Formula	Case	Functional	Result
S substituting for Ni at the Σ3 (112)[1-10] symmetric tilt grain boundary in CsCl-type NiAl	1.24 solute atoms per nm²	DFT-r2SCAN	shortest S-Ni distance 2.11 Å; shortest S-Al distance 2.29 Å; Bader charge of the S solute -1.59 e; expansion normal to the boundary, relative to the clean one 0.07 Å
S_Ni substitutional defect at the (110) twin boundary of MnP-type NiSi	with 1.47 solute atoms per square nanometre	DFT-r2SCAN	shortest S-Ni distance 2.24 Å; shortest S-Si distance 2.25 Å; Bader charge of the S solute -1.41 e; expansion normal to the boundary, relative to the clean one 0.09 Å